Calculated properties

GGA-PBEsol gives a neutral vacancy on the vanadium sublattice in VNbCSn (P-6m2) (32-site supercell) an electronic density of states near the Fermi level (within about 0.4 eV) of 0.612 states/eV per atom.

GGA-PBEsol gives a neutral vacancy on the carbon sublattice in Si3CGe2 (Imm2) (30-site supercell) an electronic density of states near the Fermi level (within about 0.4 eV) of 0.165 states/eV per atom.

HSE predicts that Ti16Cu2Ag9 (C2/m) (far pair) has an electronic density of states near the Fermi level (within about 0.4 eV) of 0.508 states/eV per atom.

HSE predicts that phosphorus substituting for sulfur (3-fold site) in Chevrel-phase SrMo6S8 (1 of 16 replaced) has an electronic density of states near the Fermi level (within about 0.4 eV) of 0.323 states/eV per atom.